Computed values

Co8RhSe8 (space group Fm-3m)
functional: r2SCAN
shortest Co–Se distance: 2.32 Å
shortest Rh–Se distance: 2.51 Å